Calculated properties

| compound | system | method | remark | result |
|---|---|---|---|---|
| Ir(C2H4)2(acac) adsorbed on Ir(211) precovered with 1.6 acac per nm² | 1.82 nm² cell, acac: acetylacetonate | rev-vdW-DF2 | the layer has a lower arrangement that the search missed; the search may have missed a lower arrangement of the layer | q$_{Bader}$(ads) 0.14 e; Δφ on adsorption -0.29 eV; highest harmonic wavenumber of the adsorbate 3161 cm^-1 |
| CCCO/Rh(100) adsorption system | - | rev-vdW-DF2 | - | q$_{Bader}$(ads) -0.56 e; ΔΦ upon adsorption (1 adsorbate per 1.16 nm²) 0.27 eV; highest harmonic wavenumber of the adsorbate 1843 cm^-1 |
| CH$_2$ adsorbed on the (110) face of molybdenum with an existing adlayer of 2.3 acac/nm² | 1.75 nm² cell, acac: acetylacetonate | rev-vdW-DF2 | the layer rearranges into a lower form than its reference | q$_{Bader}$(ads) -0.85 e; Δφ on adsorption -0.12 eV; highest harmonic wavenumber of the adsorbate 3012 cm^-1 |